Computed values

Compound	Symmetry	System	Functional	Result
scheelite-type YVO₄	I4₁/a	(100) in-plane biaxial strain of -3%, no out-of-plane cell relaxation	rev-vdW-DF2	energy relative to the unstrained cell 24.09 meV/atom; mean in-plane stress, positive in tension -11.63 GPa
monoclinic TlInSe	P2₁/m	-	SOGGA	volume 29.2 Å³/atom